Calculated properties

r2SCAN+rVV10 predicts that the (111) surface of alpha-PbO2 [Pbcn] has a surface formation energy of 1.17 J/m2.